{"compound": "Y2ScAlO6", "space_group": "R-3", "method": "GGA-PBE", "bulk modulus [GPa]": 143}
{"compound": "YScCu2", "space_group": "P4/mmm", "method": "AM05", "bulk modulus [GPa]": 89}
{"compound": "Nb4C3N2", "space_group": "C2/m", "method": "PET-OMat-S (machine-learned potential)", "bulk modulus [GPa]": 149}
{"compound": "ordered AlAs0.5Sb0.5", "space_group": "P3m1", "method": "MACE-MPA-0 (machine-learned potential)", "bulk modulus [GPa]": 61}
{"compound": "melilite-type La2Si3N4O3", "method": "MACE-MPA-0 (machine-learned potential)", "bulk modulus [GPa]": 158}
{"compound": "ordered Ga0.4Al0.6As0.2Sb0.8", "space_group": "Imm2", "method": "PET-OMAD-S (machine-learned potential)", "bulk modulus [GPa]": 53}
{"compound": "TaNbCN", "space_group": "Pmm2", "method": "GGA-PBE", "bulk modulus [GPa]": 301}
{"compound": "In9Al2GaTe3Se9", "space_group": "P31m", "method": "PET-OMAD-S+D3(BJ) (machine-learned potential)", "bulk modulus [GPa]": 34}
{"compound": "ordered Ga0.5Al0.5B2As3", "space_group": "Cm", "method": "PET-OMat-S (machine-learned potential)", "bulk modulus [GPa]": 100}
{"compound": "Al6As2PSb3", "space_group": "P31m", "method": "r²SCAN", "bulk modulus [GPa]": 65}
{"compound": "PdNiGeSi", "space_group": "Pmm2", "method": "PET-OMat-S (machine-learned potential)", "bulk modulus [GPa]": 138}
{"compound": "ordered CaTe0.75Se0.25", "space_group": "Pm-3m", "method": "PBEsol+D3(BJ)", "bulk modulus [GPa]": 49}
{"compound": "MoSn3O8", "space_group": "Cmmm", "method": "GGA-PBEsol", "bulk modulus [GPa]": 188}
{"compound": "MgZnO2", "space_group": "P4/mmm", "method": "GGA-PBEsol", "bulk modulus [GPa]": 177}
{"compound": "ordered Zr0.2Ti0.8N", "space_group": "Immm", "method": "SevenNet-l3i5 (machine-learned potential)", "bulk modulus [GPa]": 281}
{"compound": "HfMn3Fe3SiGe5", "space_group": "P2", "method": "PET-OMat-S (machine-learned potential)", "bulk modulus [GPa]": 136}
{"compound": "AgCu2Al3", "space_group": "P2/m", "method": "GGA-PBEsol", "bulk modulus [GPa]": 115}
{"compound": "LaTi3Si4", "space_group": "Pm", "method": "PET-OMAD-S (machine-learned potential)", "bulk modulus [GPa]": 100}
{"compound": "GeSnO4", "space_group": "Pmmm", "method": "GGA-PBEsol", "bulk modulus [GPa]": 204}
{"compound": "LiPdAgIn", "space_group": "F-43m", "method": "MACE-MPA-0 (machine-learned potential)", "bulk modulus [GPa]": 77}
{"compound": "Pt3In5Ga", "space_group": "I-4m2", "method": "PET-OMat-S (machine-learned potential)", "bulk modulus [GPa]": 89}
{"compound": "L12 Ag3Au", "space_group": "Pm-3m", "method": "EAM (force field)", "bulk modulus [GPa]": 113}
{"compound": "TaWMo10", "space_group": "I4/mmm", "method": "EAM (force field)", "bulk modulus [GPa]": 265}
{"compound": "LaBiAl2O6", "space_group": "R3", "method": "MACE-MPA-0 (machine-learned potential)", "bulk modulus [GPa]": 154}
{"compound": "ordered CdSe0.25S0.75", "space_group": "P-43m", "method": "r²SCAN", "bulk modulus [GPa]": 58}
{"compound": "AlB3Sb2As2", "space_group": "Cmm2", "method": "PET-OMAD-S+D3(BJ) (machine-learned potential)", "bulk modulus [GPa]": 96}
{"compound": "B1 cadmium(II) oxide", "expt.": "bulk modulus = 140 GPa", "method": "optB88-vdW", "bulk modulus [GPa]": 150}
{"compound": "MgZn5O6", "space_group": "P-3m1", "method": "MACE-MPA-0 (machine-learned potential)", "bulk modulus [GPa]": 175}
{"compound": "CoNiGeSi", "space_group": "Pmn21", "method": "PET-OMat-S (machine-learned potential)", "bulk modulus [GPa]": 161}
{"compound": "ordered TiGe0.5Si0.5O4", "space_group": "C2", "method": "MACE-MPA-0 (machine-learned potential)", "bulk modulus [GPa]": 17}
{"compound": "Fe2Co2Ni3Pt", "space_group": "I4mm", "method": "EAM (force field)", "bulk modulus [GPa]": 171}
{"compound": "ordered In0.4Ga0.2Al0.4Sb", "space_group": "Cm", "method": "PET-OMat-S+D3(BJ) (machine-learned potential)", "bulk modulus [GPa]": 47}